Simulation summary

According to GGA-PBEsol, arsenic replacing nickel in ilmenite nickel titanium trioxide (1 out of 8) (remark: not the ground state) has a total magnetic moment per cell of 13 Bohr magnetons and a maximum atom-resolved spin moment of 1.454 Bohr magnetons. According to r²SCAN, a neutral nitrogen vacancy defect (next to 3 Ga, 1 Sc and 2 Y) in Ga2 N4 Sc1 Y1 [P2/m, no. 10] (32-atom supercell) has a total magnetic moment per cell of 1 Bohr magnetons and a maximum atom-resolved spin moment of 0.106 Bohr magnetons. According to r²SCAN, a neutral titanium vacancy defect in O4 Ti1 V1 [Pmc21, no. 26] (24-atom supercell) has a total magnetic moment per cell of 0.000 Bohr magnetons. According to r²SCAN, neutral antisite platinum on the nickel sublattice (site 2 of 3) in Ni3 O6 Pt1 [R3, no. 146] (40-atom supercell) has a total magnetic moment per cell of 4 Bohr magnetons and a maximum atom-resolved spin moment of 1.636 Bohr magnetons. According to SCAN, tantalum replacing tellurium in beta-tellurium(VI) oxide (x_Ta = 25%) has a total magnetic moment per cell of 1 Bohr magnetons and a maximum atom-resolved spin moment of 0.133 Bohr magnetons. According to r2SCAN+rVV10, scandium replacing tantalum in Ba2 La1 O6 Ta1 [R-3, no. 148] (1 out of 4) has a total magnetic moment per cell of 2 Bohr magnetons and a maximum atom-resolved spin moment of 0.279 Bohr magnetons. According to GGA-PBEsol, a neutral gallium vacancy defect in Ga4 W1 [Im-3m, no. 229] (40-atom supercell) (remark: doubtful) has a total magnetic moment per cell of 0.476 Bohr magnetons and a maximum atom-resolved spin moment of 0.042 Bohr magnetons. According to r²SCAN, a neutral Cl vacancy in CsRbHOCl [Cm] (30-atom cell) has a total magnetic moment per cell of 1 Bohr magnetons and a maximum atom-resolved spin moment of 0.015 Bohr magnetons. At the GAM level, a neutral interstitial hydrogen atom in Br6 Na1 Rb2 Sc1 [I4/m, no. 87] (30-atom supercell) shows a total magnetic moment per cell of 1 Bohr magnetons. According to r²SCAN, a neutral Ga vacancy (site 4 of 5) in Ga7AlN6P2 [Pm] (32-atom cell) (remark: doubtful: the moment doesn't fit the electron count, so bands are partly filled on this k-mesh) has a total magnetic moment per cell of 1.148 Bohr magnetons and a maximum atom-resolved spin moment of 0.293 Bohr magnetons. At the r2SCAN+rVV10 level, tungsten replacing manganese in a sheet of Mg1 Mn2 O8 (1 out of 6) shows a total magnetic moment per cell of 1 Bohr magnetons. At the EV93 level, a neutral arsenic vacancy defect (site 1 of 6) in Al5 As6 In2 Sb1 [Cm, no. 8] (42-atom supercell) (remark: doubtful) shows a total magnetic moment per cell of 1.003 Bohr magnetons. At the GGA-PBEsol level, gold replacing palladium in a sheet of Ge1 Pd1 S3 (1 out of 4) (remark: doubtful) shows a total magnetic moment per cell of 0.474 Bohr magnetons and a maximum atom-resolved spin moment of 0.135 Bohr magnetons. According to GGA-PBEsol, gallium replacing cadmium in As1 Cd1 H1 K2 [P21/m, no. 11] (1 out of 8) (remark: doubtful) has a total magnetic moment per cell of 0.417 Bohr magnetons and a maximum atom-resolved spin moment of 0.015 Bohr magnetons. At the r²SCAN level, a neutral interstitial fluorine atom in Hf2 O8 Ti1 Zr1 [P-42m, no. 111] (24-atom supercell) shows a total magnetic moment per cell of 1 Bohr magnetons and a maximum atom-resolved spin moment of 0.115 Bohr magnetons. According to WC, a neutral Li interstitial in RbLi2YCl6 [R-3] (40-atom cell) has a total magnetic moment per cell of 1 Bohr magnetons and a maximum atom-resolved spin moment of 0.203 Bohr magnetons.